First-principles data

compound	symmetry	system	method	remark	result
clean (001) face of TiSi$_{2}$ in the C54 structure	-	Cl atom (in Cl4Ta; bonded to Ta, and to Ti of the surface; Cl-Ta 2.53 Å, Cl-surface Ti 2.90 Å) of reacted TaCl5 (split into Cl4Ta (on Si and Ti) and Cl (on Ti)), coverage 0.64 per nm²	r²SCAN on r²SCAN+rVV10 geometries	the thin slab distorts; the surface is metastable, as it has a lower form; other products may be lower	ground-state q$_{Bader}$(Cl) -0.66 e; final-state partial charge on Cl from Bader analysis, including the charge of the core hole -0.04 e; increase in the adsorbate's Bader electron population with the core hole (an overestimate of the charge transfer) 0.61
second transition state in the aqueous cleavage of the Ga-O bond of [Ga(OH)3-OSi(OH)3]⁻ (a cluster model of a silicate of Ga) by H3PO4	-	3 further explicit waters, etchant at 1 mol/L, a path on which the metal first binds the new group; at this point: H transfer	ωB97M-V/SMD//B3LYP-D4	-	Ga–O(leaving group) Wiberg bond index 0.41; charge of the central Ga in Knizia's intrinsic atomic orbital scheme 1.32 e; IAO charge on the leaving O -0.91 e
an isolated pair of neutral Xe and Re atoms	-	lowest electronic state found, spin-unrestricted	scalar-relativistic r²SCAN	-	number of excess majority-spin electrons at a distance of 2.6 Å 5; number of excess majority-spin electrons at a distance of 2.8 Å 5; number of excess majority-spin electrons at a distance of 3 Å 5; number of excess majority-spin electrons at a distance of 3.25 Å 5; number of excess majority-spin electrons at a distance of 3.5 Å 5; number of excess majority-spin electrons at a distance of 3.75 Å 5
vacant Sn site in free-standing monolayer 1T-SnS$_{2}$	-	-	r²SCAN+rVV10+SOC	the same atoms are lower as another defect; such values missed their lab check	charge-state transition level (−/0) referenced to the VBM 1.96 eV; charge-state transition level (−/0) under the CBM 0.00 eV; (0/-1) transition level referenced to vacuum -5.15 eV; charge-state transition level (0/2+) referenced to the VBM 0.25 eV; charge-state transition level (0/2+) under the CBM 1.71 eV; (+2/0) transition level referenced to vacuum -6.86 eV
Y-doped, O-deficient Pca2_1 HfO$_{2}$ with Y on 6.25% of cation sites and O vacancies on 1.56% (charge-compensating) plus 3.12% (uncompensated) of the O sites	-	stress-free, one quasi-random Hf30Y2O61 cell, uniform polarization reversal with oxygen crossing the cation planes, through Pbcm	r2SCAN	the same calculation in r2SCAN+rVV10 missed its lab check; an electronic state is unsure; real films switch at far lower fields	intrinsic coercive field from the maximum slope of the switching path, forward 19.3 MV/cm; intrinsic coercive field from the maximum slope of the switching path, backward 17.8 MV/cm
loss of one H atom from adsorbed CH$_{2}$NH to the Al/Rh-terminated RhAl(110) surface, leaving CH$_{2}$N* and H*	-	-	harmonic transition-state theory on rev-vdW-DF2	this method missed its lab check on barriers	log10(k$_{f}$/s⁻¹) at 200 °C 6.2; log10(k$_{f}$/s⁻¹) at 300 °C 7.5; log10(k$_{f}$/s⁻¹) at 400 °C 8.4; log10 of the reverse reaction rate per site in s⁻¹ at unit coverages and 300 °C 2.8; log10 of the reaction probability per gas-surface collision at 300 °C 0.0
aminated monoclinic HfO2(001), with 3.8 bridging NH2 and 3.8 bridging OH per nm²	-	band of the symmetric N-H stretch of NH2 bonded to two Hf (4 modes per cell), 1.1 nm² cell	PBEsol	not checked against measurements	integrated IR absorption intensity per cell, polarised along the surface normal 6.9 km/mol
ZrSiO$_{4}$	I4$_{1}$/amd, #141	O vacancy, charge +2, atom: Zr with 7 O at 2.01 to 2.29 Å, 2.3 Å from the defect	r²SCAN ΔSCF	such values missed their lab check, which had only other elements	E$_{B}$(Zr 3d) − E$_{B}$(Zr 3d, perfect crystal) 0.74 eV; initial-state Zr 3d binding-energy shift with respect to the pristine crystal 0.76 eV; final-state contribution to the Zr 3d core-level shift relative to the perfect crystal -0.02 eV
clean Mo(110)	-	reaction Hthd → C11H19O2* + H* (by C-H scission; Hthd = 2,2,6,6-tetramethyl-3,5-heptanedione (enol)), 1.54 nm² cell, gas at 10 Pa	transition-state theory on r²SCAN+rVV10	this method missed its lab check on sticking probabilities; with estimated vibrations	log10 of the frequency factor for reaction of the adsorbed molecule in s⁻¹ at 250 °C 13.0; log10 of the forward rate constant from the adsorbed state (s⁻¹) at 250 °C 7.3
Sb-substituted Si$_{3}$Ge (P-4m2, 3.12% of Ge atoms replaced, dopant density 3.8×10²⁰ cm⁻³)	-	ordered alloy, periodic array of neutral dopants, at the undoped r2SCAN lattice, no spin-orbit coupling	LAK on r²SCAN geometries	not checked against measurements; the sampled k-points may miss some valleys	ε$_{F}$ − ε$_{c}$ for the undoped host with a jellium background at matched electron concentration 0.266 eV
one N atom replacing one O atom in amorphous In-Ga oxide (In:Ga atomic ratio 2:1)	-	at an O site originally bonded to In at 2.12 Å, In at 2.15 Å, In at 2.24 Å, In at 2.26 Å	DD-PBE0	a learned potential made the glass; not checked against measurements, and a related check on crystals missed; a single hole may be bound too weakly; one site in one model	charge-state transition level (0/+) under the CBM 0.44 eV; charge-state transition level (−/0) under the CBM 0.93 eV; charge-state transition level (0/+) referenced to the VBM 2.72 eV; charge-state transition level (−/0) referenced to the VBM 2.22 eV
CH$_{2}$CHCHCCH$_{2}$/NiSi(010) (Ni/Si-terminated, axis convention b < a < c)	-	-	rev-vdW-DF2	-	ZPE change on adsorption 0.08 eV; net Bader charge of the adsorbate -1.80 e; adsorption-induced work function shift Δφ for a surface area of 1.16 nm² per adsorbate -0.64 eV; highest harmonic vibrational frequency of the adsorbate 3072 cm⁻¹